Calculated properties

rev-vdW-DF2 gives Sn4S4Se3Te (space group Pm) a volume of 25.4 Å³ per atom.
DFT (LDA) predicts that TiW4 (space group #12) has a volume of 15.3 Å³ per atom.
DFT-PBE gives Hg3Cd3STe5 (space group #47) (P = 3 GPa) a volume of 26.2 Å³ per atom.
DFT-r2SCAN predicts that AuAg2Bi2 (space group #64) (biaxially strained by +1.2% in the (100) plane) has a volume of 23.7 Å³ per atom.